Calculated properties

| Crystal | Symmetry | Case | Method | Result |
|---|---|---|---|---|
| Bi2LiNa5O8 | Cmmm | - | DFT-r2SCAN | median of the energy distribution of optical transitions 5.655 eV |
| Li2CdGeO4 | Pmn21 | Hg substituting for Cd, 1 in 4 | DFT-r2SCAN | median of the energy distribution of optical transitions 9.483 eV |
| Nb2ScYO8 | I-4 | - | DFT-r2SCAN | median of the energy distribution of optical transitions 8.121 eV; alloy formation enthalpy from the I41/a parent compounds YNbO4 and ScNbO4 13.21 meV/atom |
| AgAlS2 | P3m1 | - | DFT-PBEsol | median of the energy distribution of optical transitions 5.360 eV |
| In2S3 | Cc | - | TPSS | median of the energy distribution of optical transitions 5.496 eV |
| VNbLu2O8 | I-4m2 | - | DFT-HSE06 | median of the energy distribution of optical transitions 9.977 eV; alloy formation enthalpy from the I41/amd parent compounds LuVO4 and LuNbO4 0.642 meV/atom |
| Cd4ZrTiO8 | P2221 | - | DFT-HSE06 | median of the energy distribution of optical transitions 8.297 eV |
| Ca4H3F5 | P-43m | - | r²SCAN+rVV10 | median of the energy distribution of optical transitions 10.32 eV |
| Cd2Zn3MgS4Se2 | P1 | - | DFT-HSE06 | median of the energy distribution of optical transitions 7.193 eV; alloy formation enthalpy from the Cmc21 parent compounds Mg2CdS2Se and Zn2CdS2Se 2.597 meV/atom |
| BiLi2NaO4 | Fmmm | - | DFT-r2SCAN | median of the energy distribution of optical transitions 5.778 eV; alloy formation enthalpy from the I4/mmm parent compounds Li3BiO4 and Na3BiO4 17.09 meV/atom |
| Mg2AgGaSe4 | I-42m | - | DFT-r2SCAN | median of the energy distribution of optical transitions 6.066 eV |
| Sn3GeO6 | R3 | - | DFT-HSE06 | median of the energy distribution of optical transitions 7.698 eV |
| wurtzite GaN | - | - | DFT-PBEsol | median of the energy distribution of optical transitions 7.479 eV |
| RhIrP4 | Pc | - | DFT-PBEsol | median of the energy distribution of optical transitions 3.658 eV; alloy formation enthalpy from the P21/c parent compounds RhP2 and IrP2 -0.637 meV/atom |
| CaTeMoO6 | P-421m | - | DD-r²SCANH | median of the energy distribution of optical transitions 9.182 eV |
| rutile SnO2 | P42/mnm | - | DFT-PBEsol | median of the energy distribution of optical transitions 8.117 eV |